white tin (tin), -1% (110) biaxial strain | GFN1-xTB (tight binding) | lowest Γ-point phonon frequency excluding acoustic modes (imaginary reported as negative) -56.27 cm⁻¹
Mg3Zr2 (R-3m), +3% biaxial strain in the (0001) plane | DFT (PBEsol) | calculated bandgap energy 0.00 eV
MgCu2SbS4 (I-42m, no. 121) | DFT (PBEsol) | C33 85.46 GPa | C44 4.95 GPa | ν_VRH 0.432 | isotropic aggregate VP 4.544 km s⁻¹ | transverse acoustic velocity vT in polycrystalline form 1.574 km s⁻¹ | Debye characteristic temperature from elastic data 193.6 K
YLuPBiO8 (I-4m2, no. 119) | DFT (PBEsol) | lowest Γ-point phonon frequency excluding acoustic modes (imaginary reported as negative) 29.36 cm⁻¹